Computed values

crystal; space group; case; functional; result; lab value
LiAsN₂; I4̄2d, No. 122; -; PET-MAD-S 1.6 (machine-learned potential); "single-crystal elastic constant C44 112.1 GPa; polycrystalline Poisson's ratio ν (Hill average) 0.249; longitudinal wave velocity of the polycrystalline aggregate 6.830 km/s; transverse wave speed cT in a polycrystalline solid 3.949 km/s; Debye temperature derived from elastic moduli 589.5 K"; -
Ti₄NiAg; P4/mmm, No. 123; -; PET-OMat-S (machine-learned potential); "single-crystal elastic constant C44 74.23 GPa; polycrystalline Poisson's ratio ν (Hill average) 0.300; longitudinal wave velocity of the polycrystalline aggregate 5.607 km/s; transverse wave speed cT in a polycrystalline solid 2.999 km/s; Debye temperature derived from elastic moduli 395.7 K"; -
Ba2SrIn2; P-3m1; -; MACE-MPA-0 (machine-learned potential); "single-crystal elastic constant C44 11.09 GPa; polycrystalline Poisson's ratio ν (Hill average) 0.296; longitudinal wave velocity of the polycrystalline aggregate 2.453 km/s; transverse wave speed cT in a polycrystalline solid 1.320 km/s; Debye temperature derived from elastic moduli 124.7 K"; -
Au₄In₃GaO₈; P3̄m1, No. 164; -; PET-MAD-S 1.6 (machine-learned potential); "single-crystal elastic constant C44 15.69 GPa; polycrystalline Poisson's ratio ν (Hill average) 0.391; longitudinal wave velocity of the polycrystalline aggregate 4.404 km/s; transverse wave speed cT in a polycrystalline solid 1.863 km/s; Debye temperature derived from elastic moduli 259.7 K"; -
LiBaSb; P4/nmm, No. 129; -; DFT-PBEsol; "single-crystal elastic constant C44 17.55 GPa; polycrystalline Poisson's ratio ν (Hill average) 0.235; longitudinal wave velocity of the polycrystalline aggregate 3.503 km/s; transverse wave speed cT in a polycrystalline solid 2.062 km/s; Debye temperature derived from elastic moduli 219.2 K"; -
Cd₃Zn₂Se₂Te₃; R3m, No. 160; -; PET-OMAD-S (machine-learned potential); "single-crystal elastic constant C44 15.49 GPa; polycrystalline Poisson's ratio ν (Hill average) 0.339; longitudinal wave velocity of the polycrystalline aggregate 3.484 km/s; transverse wave speed cT in a polycrystalline solid 1.719 km/s; Debye temperature derived from elastic moduli 186.4 K"; -
Ga₅AlAs₂Sb₄; P3m1, No. 156; -; DFT-PBEsol; "single-crystal elastic constant C44 28.40 GPa; polycrystalline Poisson's ratio ν (Hill average) 0.262; Vickers hardness (empirical model) 4.779 GPa; longitudinal wave velocity of the polycrystalline aggregate 4.323 km/s; transverse wave speed cT in a polycrystalline solid 2.456 km/s; Debye temperature derived from elastic moduli 272.0 K"; -
PtPd₅; P6̄m2, No. 187; -; PET-OMat-S (machine-learned potential); "single-crystal elastic constant C44 25.03 GPa; polycrystalline Poisson's ratio ν (Hill average) 0.400; longitudinal wave velocity of the polycrystalline aggregate 4.139 km/s; transverse wave speed cT in a polycrystalline solid 1.693 km/s; Debye temperature derived from elastic moduli 229.4 K"; -
SrPb₂S₃; P3̄m1, No. 164; -; PET-MAD-S 1.6 (machine-learned potential); "single-crystal elastic constant C44 43.27 GPa; polycrystalline Poisson's ratio ν (Hill average) 0.264; longitudinal wave velocity of the polycrystalline aggregate 3.939 km/s; transverse wave speed cT in a polycrystalline solid 2.232 km/s; Debye temperature derived from elastic moduli 245.8 K"; -
Pb₃MgS₃Se; R3m, No. 160; -; PET-MAD-S 1.6 (machine-learned potential); "single-crystal elastic constant C44 40.24 GPa; polycrystalline Poisson's ratio ν (Hill average) 0.294; longitudinal wave velocity of the polycrystalline aggregate 3.738 km/s; transverse wave speed cT in a polycrystalline solid 2.020 km/s; Debye temperature derived from elastic moduli 229.4 K"; -
4H-SiC; P63mc; at 7.5 GPa; PET-OMAD-S (machine-learned potential); "single-crystal elastic constant C44 149.4 GPa; polycrystalline Poisson's ratio ν (Hill average) 0.202; longitudinal wave velocity of the polycrystalline aggregate 12.06 km/s; transverse wave speed cT in a polycrystalline solid 7.370 km/s; Debye temperature derived from elastic moduli 1124 K"; "SiC (4H, P63mc) at ambient pressure: C44 163 GPa (300 K), Poisson's ratio 0.14 (single crystal, 298 K), longitudinal speed of sound 13.5 km/s, Debye temperature 1300 K (300 K); SiC (phase not stated) at ambient pressure: transverse speed of sound 7640 m/s (ceramic, density 3.1 g/cm3, acoustic microscopy pulse echo)"
In3ScO6; R-3; -; MACE-MPA-0 (machine-learned potential); "single-crystal elastic constant C44 63.33 GPa; polycrystalline Poisson's ratio ν (Hill average) 0.326; longitudinal wave velocity of the polycrystalline aggregate 6.130 km/s; transverse wave speed cT in a polycrystalline solid 3.115 km/s; Debye temperature derived from elastic moduli 438.5 K"; -
Rb₂AgCuTe₂; P6̄m2, No. 187; -; PET-MAD-S 1.6+D3(BJ) (machine-learned potential); "single-crystal elastic constant C44 15.54 GPa; polycrystalline Poisson's ratio ν (Hill average) 0.246; longitudinal wave velocity of the polycrystalline aggregate 3.204 km/s; transverse wave speed cT in a polycrystalline solid 1.858 km/s; Debye temperature derived from elastic moduli 193.7 K"; -
Cr₂PtAu₅; I4/mmm, No. 139; -; PET-OMat-S (machine-learned potential); "single-crystal elastic constant C44 53.91 GPa; polycrystalline Poisson's ratio ν (Hill average) 0.375; longitudinal wave velocity of the polycrystalline aggregate 3.185 km/s; transverse wave speed cT in a polycrystalline solid 1.422 km/s; Debye temperature derived from elastic moduli 186.2 K"; -
CaLaCdCu; F4̄3m, No. 216; -; DFT-PBEsol; "single-crystal elastic constant C44 24.77 GPa; polycrystalline Poisson's ratio ν (Hill average) 0.311; longitudinal wave velocity of the polycrystalline aggregate 3.639 km/s; transverse wave speed cT in a polycrystalline solid 1.907 km/s; Debye temperature derived from elastic moduli 216.6 K"; -
Zr₃PdCu₂Al₃; P6̄2m, No. 189; -; MACE-MPA-0 (machine-learned potential); "single-crystal elastic constant C44 71.19 GPa; polycrystalline Poisson's ratio ν (Hill average) 0.293; longitudinal wave velocity of the polycrystalline aggregate 5.393 km/s; transverse wave speed cT in a polycrystalline solid 2.917 km/s; Debye temperature derived from elastic moduli 375.3 K"; -
CaCu₂Ag₂; I4/mmm, No. 139; -; PET-OMat-S (machine-learned potential); "single-crystal elastic constant C44 23.05 GPa; polycrystalline Poisson's ratio ν (Hill average) 0.385; longitudinal wave velocity of the polycrystalline aggregate 3.666 km/s; transverse wave speed cT in a polycrystalline solid 1.587 km/s; Debye temperature derived from elastic moduli 199.2 K"; -
Ti₂MnIr₂CuGa₂; P4̄m2, No. 115; -; MACE-MPA-0 (machine-learned potential); "single-crystal elastic constant C44 100.1 GPa; polycrystalline Poisson's ratio ν (Hill average) 0.339; longitudinal wave velocity of the polycrystalline aggregate 4.806 km/s; transverse wave speed cT in a polycrystalline solid 2.371 km/s; Debye temperature derived from elastic moduli 328.2 K"; -
AcScSO₆; P312, No. 149; -; SevenNet-0+D3(BJ) (machine-learned potential); "single-crystal elastic constant C44 49.19 GPa; polycrystalline Poisson's ratio ν (Hill average) 0.339; longitudinal wave velocity of the polycrystalline aggregate 5.570 km/s; transverse wave speed cT in a polycrystalline solid 2.746 km/s; Debye temperature derived from elastic moduli 391.6 K"; -
Cd₄HgSTe₄; R3m, No. 160; -; Stillinger-Weber (force field); "single-crystal elastic constant C44 19.04 GPa; polycrystalline Poisson's ratio ν (Hill average) 0.301; longitudinal wave velocity of the polycrystalline aggregate 3.452 km/s; transverse wave speed cT in a polycrystalline solid 1.842 km/s; Debye temperature derived from elastic moduli 193.1 K"; -
CsSr₂SbO; P4/mmm, No. 123; -; DFT-PBEsol; "single-crystal elastic constant C44 13.66 GPa; polycrystalline Poisson's ratio ν (Hill average) 0.266; longitudinal wave velocity of the polycrystalline aggregate 3.728 km/s; transverse wave speed cT in a polycrystalline solid 2.106 km/s; Debye temperature derived from elastic moduli 226.2 K"; -
TiNbMoCu; F4̄3m, No. 216; -; DFT-PBEsol; "single-crystal elastic constant C44 70.14 GPa; polycrystalline Poisson's ratio ν (Hill average) 0.373; longitudinal wave velocity of the polycrystalline aggregate 5.557 km/s; transverse wave speed cT in a polycrystalline solid 2.499 km/s; Debye temperature derived from elastic moduli 338.9 K"; -
BeZnGe₂As₄; I4̄2m, No. 121; -; PET-OMAD-S (machine-learned potential); "single-crystal elastic constant C44 53.86 GPa; polycrystalline Poisson's ratio ν (Hill average) 0.247; longitudinal wave velocity of the polycrystalline aggregate 4.853 km/s; transverse wave speed cT in a polycrystalline solid 2.814 km/s; Debye temperature derived from elastic moduli 337.3 K"; -
CdHgZn₂Te₄; P4̄m2, No. 115; -; SevenNet-l3i5 (machine-learned potential); "single-crystal elastic constant C44 21.96 GPa; polycrystalline Poisson's ratio ν (Hill average) 0.327; longitudinal wave velocity of the polycrystalline aggregate 3.131 km/s; transverse wave speed cT in a polycrystalline solid 1.588 km/s; Debye temperature derived from elastic moduli 165.3 K"; -